Computed values

Pd2Au2AgCu2 (001) in No. 12 (film thickness 11.8 Å) was studied in r²SCAN, where its density of states within about 0.2 eV of the Fermi level equals 0.287 states/eV per atom.
YRu2CP (100) in No. 63 (film thickness 5.6 Å) was studied in optB88-vdW, where its density of states within about 0.2 eV of the Fermi level equals 0.729 states/eV per atom.
The (001) surface of TiTaB3 in Cmcm (10.7 Å film) was studied in SCAN+rVV10, where its density of states within about 0.2 eV of the Fermi level equals 0.287 states/eV per atom.
Within r2SCAN+rVV10, V5Cr (100) in No. 65 (film thickness 8.3 Å) is found to have a density of states within about 0.2 eV of the Fermi level of 1.350 states/eV per atom.
Mg4NbRh5 (101) in No. 123 (film thickness 12.2 Å) was studied in rev-vdW-DF2, where its density of states within about 0.2 eV of the Fermi level equals 0.671 states/eV per atom.
SrAu6Ge (11-20) in No. 166 (film thickness 10.3 Å) was studied in WC, where its density of states within about 0.2 eV of the Fermi level equals 0.278 states/eV per atom.
Y3Cu4Si2 (001) in No. 12 (film thickness 7.7 Å) was studied in GGA-PBEsol, where its density of states within about 0.2 eV of the Fermi level equals 0.534 states/eV per atom.
Within r²SCAN, TiIrAl2 in No. 119 is found to have a density of states within about 0.2 eV of the Fermi level of 0.422 states/eV per atom and a mean Fermi velocity of 4.784 10⁵ m/s.
EuCdPb in No. 186 was studied in r²SCAN, where its density of states within about 0.2 eV of the Fermi level equals 0.701 states/eV per atom, its spin polarisation near the Fermi level equals 91.60 % and its largest spin moment on one atom equals 6.566 μB.
Within r²SCAN, Y3Sb2Te in No. 164 is found to have a density of states within about 0.2 eV of the Fermi level of 0.301 states/eV per atom.
Mo4BSi (101) in No. 124 (film thickness 5.5 Å) was studied in LDA, where its density of states within about 0.2 eV of the Fermi level equals 0.658 states/eV per atom.
Within r²SCAN, Ta8W (100) in No. 139 (film thickness 9.8 Å) is found to have a density of states within about 0.2 eV of the Fermi level of 0.866 states/eV per atom.
Within HSE, Ni2Au3CuSn6 (11-20) in No. 162 (film thickness 10.7 Å) (remark: doubtful) is found to have a density of states within about 0.2 eV of the Fermi level of 0.418 states/eV per atom.
BaCoSi2 (100) in No. 59 (film thickness 3.9 Å) was studied in r2SCAN+rVV10, where its density of states within about 0.2 eV of the Fermi level equals 0.795 states/eV per atom.
Ir2Si (111) in No. 225 (film thickness 12.9 Å) was studied in r²SCAN, where its density of states within about 0.2 eV of the Fermi level equals 0.786 states/eV per atom.
SnAsTe3 in P21/m was studied in r2SCAN-L, where its density of states within about 0.2 eV of the Fermi level equals 0.436 states/eV per atom.